At the DD-PBE0 on HSE06 geometries level, the hafnium–germanium complex (Hf_Al–Ge_Al) in wurtzite AlN (charge -1, spin 1/2, about Cs symmetry, nucleus: N with 3 Al at 1.86 to 1.89 Å and 1 Hf at 2.11 Å, 2.11 Å from the atom with the most spin, mean of 2 alike) shows an isotropic ¹⁴N hfcc of 1.67 MHz, a dipolar hyperfine coupling T of ¹⁴N (A∥ = A_iso + 2T) of 1.46 MHz, a ¹⁴N NQCC of -0.85 MHz and a local spin population from Voronoi analysis of 0.043 electrons.
At the PBEsol on HSE06 geometries level, Mn on Ga's site next to interstitial Be in wurtzite GaN (P63mc) (charge +2, spin 2, about Cs symmetry, nucleus: N with 1 Mn at 1.93 Å and 3 Ga at 1.97 to 1.98 Å, 1.93 Å from the atom with the most spin) shows an isotropic ¹⁴N hfcc of -1.96 MHz, a dipolar hyperfine coupling T of ¹⁴N (A∥ = A_iso + 2T) of -1.14 MHz, a ¹⁴N NQCC of 0.81 MHz and a local spin population from Voronoi analysis of -0.005 electrons.
According to PBEsol on HSE06 geometries, the vacancy–carbon complex (V_B–C_B) in h-BN (at the measured lattice, charge 0, spin 1, about Cs symmetry, nucleus: N with 2 B at 1.39 to 1.41 Å, 2.73 Å from the atom with the most spin) (remark: not fully relaxed) has an isotropic ¹⁴N hfcc of 42.2 MHz, a dipolar hyperfine coupling T of ¹⁴N (A∥ = A_iso + 2T) of 16.2 MHz, a ¹⁴N NQCC of 2.59 MHz and a local spin population from Voronoi analysis of 0.663 electrons.